First-principles data

At the PBE+D3 level, ordered HgS0.6Se0.2Te0.2 (No. 160) (-4.5% equibiaxial strain in (0001)) shows a cell volume per atom of 27.1 Å³ per atom.

According to PBE, B5GaP6 (No. 8) (-0.75% equibiaxial strain in (001)) has a cell volume per atom of 12.9 Å³ per atom.